Relaxed structures from a DFT study of the gas-phase protolysis WBr5 + (CH3)2NNH2 → W(CH3N(CH3)NH)Br4 + HBr

They can include metastable forms and fragments. Learned potentials proposed many of the starting structures.

A free molecule (4 Br, 2 C, 7 H, 2 N and 1 W atoms, doublet), relaxed in ωB97X-D3(BJ):
16
pbc="F F F"
W 1.111 0.417 -1.222
Br 2.784 -0.191 0.529
Br 0.953 1.202 -3.524
Br 1.67 2.732 -0.598
Br 1.638 -1.804 -2.143
C -0.616 0.823 1.393
H -0.44 1.854 1.066
H 0.091 0.577 2.196
H -1.652 0.698 1.747
N -0.362 -0.089 0.267
C -0.638 -1.499 0.582
H -1.672 -1.603 0.947
H -0.481 -2.105 -0.316
H 0.071 -1.819 1.358
N -0.749 0.355 -0.992
H -1.71 0.451 -1.292

The reactants' complex (5 Br, 2 C, 8 H, 2 N and 1 W atoms, doublet), relaxed in ωB97X-D3(BJ):
18
pbc="F F F"
W 1.028 0.275 -1.294
Br 0.131 2.061 -2.871
Br 2.347 -1.478 -0.14
Br -0.306 -1.327 -2.641
Br 2.047 2.156 -0.037
Br 2.887 0.222 -2.899
C 0.046 0.314 1.83
H -0.862 0.338 2.452
H 0.769 -0.405 2.236
H 0.523 1.296 1.782
N -0.298 -0.152 0.472
C -1.098 -1.39 0.561
H -1.457 -1.678 -0.43
H -0.425 -2.174 0.929
H -1.933 -1.239 1.262
N -0.838 0.842 -0.375
H -0.876 1.774 0.029
H -1.685 0.569 -0.866
